Calculations on Fm-3m HfC(100) on I41/amd HfSiO4(110) with r²SCAN+rVV10 (remark: this method failed a lab check: work of separation) yield a separation work of 0.625 J m⁻².

With r²SCAN+rVV10, we obtain for CuZn(110) on Ta-ended Ta2N(0001) (ε-Fe2N structure) an ideal work of separation (W_sep) of 4.25 J m⁻², an interfacial work of adhesion (bounded above by 2γ of the metal) of 3.23 J m⁻², a Young's contact angle of 0 deg and an interfacial spacing d of 2.14 Å.

Calculations on cubic C(100) grown on hexagonal Na3P(0001), lattice match 3 with r²SCAN+rVV10 yield a separation work of 0.472 J m⁻², a shortest distance across the interface of 2.63 Å and an interfacial dipole shift of 1.79 eV.

With r²SCAN+rVV10, we obtain for cubic CsCl(110) grown on cubic Si(100), lattice match 4 a separation work of 0.400 J m⁻², a shortest distance across the interface of 2.23 Å and an interfacial dipole shift of -2.48 eV.